DFT results

compound  method  remark  harmonic heat capacity at 500 K [J g⁻¹ K⁻¹]  harmonic heat capacity at 600 K [J g⁻¹ K⁻¹]
amorphous In82Zn12W6 oxide  r2SCAN+rVV10  a learned potential made the glass  0.418  0.429